Calculated properties

When the band of the O-H stretch of weakly hydrogen-bonded OH bonded to Si (2 modes per cell) at the reacting site before the step O-HfCl3* + MeNH2 → O-HfCl2(NHMe)* + HCl (earlier: HfCl4 binds at O-H and loses Cl as HCl) on α-cristobalite SiO2(101) with 4.9 single silanols per nm² (1.6 nm² cell) is calculated with DFT-PBEsol, the mean length of the stretching bonds is 0.978 Å.
When the band of the O-H stretch of hydrogen-bonded OH bonded to two Hf (one mode per cell) at the reacting site after the step O-H* + HfCp2Cl2 → O-Hf(C5H5)2Cl* + HCl on hydroxylated monoclinic HfO2(-111), with 2.3 terminal OH and 2.3 bridging OH per nm² (1.3 nm² cell) is calculated with r2SCAN+rVV10 (remark: the product may have lower forms), the mean length of the stretching bonds is 0.981 Å, the Cartesian force constant between the bond's two atoms (along the bond) is 40.4 eV/Å² and the hydrogen-bond length from H to O is 1.89 Å.
When the band of the Ru-O stretch of O bonded to Mo and Ru (mixed with the Mo-Cl stretch of Cl bonded to Mo; the higher in wavenumber of 2 such; one mode per cell) at the reacting site before the step MoO2Cl* → MoO2* + Cl* (earlier: MoO2Cl2 dissociates at its bond to Cl) on clean (0001) surface of ruthenium (1.0 nm² supercell) is calculated with r2SCAN+rVV10, the mean length of the stretching bonds is 2.072 Å, the Cartesian force constant between the bond's two atoms (along the bond) is 7.1 eV/Å² and the share of the named motion in the band is 77 %.
We ran rev-vdW-DF2 on the band of the O-H stretch of weakly hydrogen-bonded OH bonded to two Al (one mode per cell) at the reacting site before the step O-MoCl4* + H2O → O-MoCl3(OH)* + HCl (earlier: MoCl5 binds at O-H and loses Cl as HCl) on hydroxylated α-Al2O3(0001) with a bridging OH density of 15.3 nm⁻² (1.4 nm² supercell) and found that its mean length of the stretching bonds is 0.974 Å.
We ran rev-vdW-DF2 on the band of the antisymmetric Si-O stretch of O bonded to C and Si (mixed with the O-C stretch of CH3 bonded to O; one mode per cell) at the reacting site after the step Si-H* + Si(nPr)(OMe)3 → Si-Si(nPr)(OMe)2* + MeOH on Si(100)-(2×1)-H phase with all dimers doubly occupied as H–Si–Si–H (1.2 nm² supercell) (remark: the product may have lower forms) and found that its mean length of the stretching bonds is 1.663 Å.
When the band of the antisymmetric Hf-N stretch of NH2 bonded to Hf (mixed with the motion of the slab's own bonds; the higher in wavenumber of 2 such; one mode per cell) at the reacting site after the step N-H* + N-Hf(NH2)3* → (N)2Hf(NH2)2* + NH3 (earlier: HfCl4 binds at N-H and loses Cl as HCl, then NH3 replaces the grafted group's Cl with NH2, releasing HCl (three times)) on (0001) face of beta-Si3N4 carrying 6.0 NH2 sites and 6.0 NH sites per nm² (1.5 nm² supercell) is calculated with DFT-PBEsol (remark: the product may have lower forms), the mean length of the stretching bonds is 2.097 Å.